melt-quenched amorphous As0.37Sb0.22Te0.41 was studied in r2SCAN with HSE06's shift (remark: a learned potential made the glass; this method failed a lab check: Tauc gap, between like materials), where its calculated Tauc gap equals 0.645 eV.
Within r2SCAN with HSE06's shift, melt-quenched amorphous Ta0.72Si0.17Ba0.11O2.25 (remark: a learned potential made the glass) is found to have a calculated Tauc gap of 4.774 eV and a refractive index at 633 nm of 1.949.